First-principles data

Helium in an interstitial position (He(i)) in V2La2NaKO8 (space group P4mm, tetragonal) was studied in r2SCAN, where its binding energy of one added He atom equals -0.37 eV, its volume that one added He atom takes up equals 5.4 Å³ and its change of the cell's net moment with one He atom added equals 0.00 μB.
Within r2SCAN, a (10-12)-oriented surface of Co3W2Si Laves phase is found to have a surface energy of 3.00 J/m2.
Rh7Mg4Ge6 (space group Im-3m, cubic) was studied in PBEsol, where its bulk modulus equals 149 GPa.
Within HSE06, GaZnCa2AsO3 (space group P4/nmm, tetragonal) is found to have a calculated least direct gap of 1.32 eV and a calculated band gap with spin-orbit coupling of 1.22 eV.
HfScSi4 (space group Amm2, orthorhombic) was studied in r2SCAN, where its shear modulus equals 90 GPa and its Young's modulus equals 214 GPa.
LaNiGa (space group Pnma) was studied in r2SCAN, where its shear modulus equals 27 GPa and its Young's modulus equals 72 GPa.
Within r2SCAN, CoFe3Sc2 (space group P4332, cubic) is found to have a largest atomic moment of 2.61 μB, a magnetisation of 0.90 T, a size of the spin polarisation at Fermi level of 25 % and a lead of parallel spins over the best other order of 207 meV per magnetic atom.
Co2Al9 (space group P21/c) was studied in r2SCAN, where its spin polarisation of the current, negative for the minority spin equals 0.00 %, its lowest plasma frequency of any direction equals 2.41 eV, its highest plasma frequency of any direction equals 3.85 eV, its resistivity times mean free path equals 26.4 10⁻¹⁶ Ω m², its resistivity times mean free path, along the best axis equals 18.4 10⁻¹⁶ Ω m² and its resistivity times mean free path, along the worst axis equals 38.9 10⁻¹⁶ Ω m².
Within r²SCAN+rVV10, PdCaAs (space group Pnma, orthorhombic) is found to have a formation energy of -1.05 eV/atom.
Within r2SCAN, a (20-23)-oriented surface of SnTi3N2 (space group P63/mmc, hexagonal) is found to have a surface energy of 1.43 J/m2.
A (130)-oriented surface of Ca3TeSe2 (space group Immm, orthorhombic) was studied in r²SCAN+rVV10, where its surface energy equals 0.51 J/m2.
Within r2SCAN, Mg9Ge2S8 (space group R3m, rhombohedral) is found to have a magnetic moment of 0.00 μB/atom.